{"compound": "S substituting for W at the coincidence interface of tetragonal WSi2(110) with Si-terminated 3C-SiC(111)", "system": "ground-state solute site, one solute per 0.71 nm² of interface, lattice-matched at 4:9 surface cells with a 0.2° twist, SiC strained by -1.7% and -2.5%", "method": "r²SCAN", "remark": "an idealized interface, with no sites tried inside the SiC", "shortest S-Si distance from the solute [angstrom]": 2.17, "shortest S-C distance from the solute [angstrom]": 2.91, "Q_Bader(S solute) [e]": -1.58, "V_Voronoi of the S solute [Å³]": 15.6}
{"compound": "S at the coincidence interface of Ir(111) with Si-terminated 3C-SiC(111)", "system": "most stable site, one solute atom per 0.77 nm², matched at 4:3 surface cells, rotated by 30°, SiC strained by 1.9% and 1.9%", "method": "r²SCAN", "remark": "an idealized interface, with no sites tried inside the SiC", "shortest S-Si distance from the solute [angstrom]": 2.14, "shortest S-Ir distance from the solute [angstrom]": 2.26, "Q_Bader(S solute) [e]": -0.75, "V_Voronoi of the S solute [Å³]": 15.6}